First-principles data

We ran optB88-vdW//rev-vdW-DF2 on the dissociation of adsorbed CH3CH(CH3)OH to adsorbed CH3CH(CH3)O and H on Rh(111) with 1.9 preadsorbed acetylacetonate ligands per nm² (1.57 nm² cell, acac: acetylacetonate) (remark: the same calculation in rev-vdW-DF2 missed its lab check on clean surfaces' barriers; the barrier may be too high, as the path starts above the reactants' lowest state) and found that its activation energy from the adsorbed reactant is 1.15 eV.